DFT results

1. CoRu$_7$ (Fm-3m): DFT-LDA cell volume per atom 12.8 Å³/atom
2. Cu$_2$In$_3$Ni$_6$Pd (P3m1): PET-OMat-S (machine-learned potential) cell volume per atom 13.7 Å³/atom
3. Al$_4$BInN$_6$ (Cm): DFT (PBEsol) 50th-percentile optical transition energy 7.761 eV
4. HgPb$_4$Se$_5$ (I4/mmm): GAM enthalpy of formation -0.33 eV/atom
5. MnO$_6$Y$_2$Zn (C2/m), AFM stacking of FM (110) layers: HSE06 hybrid DFT maximum local spin moment 2.927 μB
6. BeCdPb$_2$S$_4$ (P3m1): r2SCAN+rVV10 m$_e$* 1.00 mₑ
7. B$_2$Ru$_3$Si$_2$ (Cmmm): optB88-vdW density of electronic states g(E) within roughly 0.2 eV on either side of the Fermi level 0.288 states/eV per atom
8. AsGaIn$_5$P$_5$ (Pmm2): DFT (PBEsol) direction-averaged hole mass m$_h$ (harmonic mean) 0.112 mₑ